[PBEsol] Ni1 Pt3 (P4/mmm), uniaxial strain ε = +0.8% along [001]: electronic DOS in a window of about ±0.2 eV centered on the Fermi energy = 1.484 states/eV per atom, ⟨vF⟩ = 3.274 10⁵ m/s, spin polarisation in the vicinity of the Fermi level = -23.06 %, maximum atom-resolved spin moment = 0.804 μ_B, elastic strain energy = 0.395 meV atom⁻¹, uniaxial stress σ (positive in tension) = 1.302 GPa
[PBEsol] Pb2NbSnO6 (P4/mmm) (remark: doubtful): electronic DOS in a window of about ±0.2 eV centered on the Fermi energy = 0.363 states/eV per atom
[PBEsol] Co5 Pd1 (P-3m1), with the lattice vectors of Ir5Pd: electronic DOS in a window of about ±0.2 eV centered on the Fermi energy = 1.341 states/eV per atom, spin polarisation in the vicinity of the Fermi level = -73.36 %, maximum atom-resolved spin moment = 1.900 μ_B
[WC] Pd2 Sc3 Zr1 (P4/mmm): electronic DOS in a window of about ±0.2 eV centered on the Fermi energy = 0.980 states/eV per atom
[LDA] Hf5Mn4Co (P4/mmm), on the lattice of Hf5Ru4Co: electronic DOS in a window of about ±0.2 eV centered on the Fermi energy = 1.068 states/eV per atom, spin polarisation in the vicinity of the Fermi level = -53.60 %, maximum atom-resolved spin moment = 1.008 μ_B
[vdW-DF2] Ag3 Ga1 (P63/mmc): electronic DOS in a window of about ±0.2 eV centered on the Fermi energy = 0.375 states/eV per atom
[HLE17] Y2Pt2In (P4/mbm), +3% biaxial strain in the (001) plane, other dimensions held (remark: doubtful): electronic DOS in a window of about ±0.2 eV centered on the Fermi energy = 0.570 states/eV per atom
[HSE06] Al2 La1 Pd2 (P4/nmm), under biaxial strain of +0.5% in the (001) plane: electronic DOS in a window of about ±0.2 eV centered on the Fermi energy = 0.478 states/eV per atom, elastic strain energy = 0.232 meV atom⁻¹, mean in-plane stress σ∥ (positive = tensile) = 0.600 GPa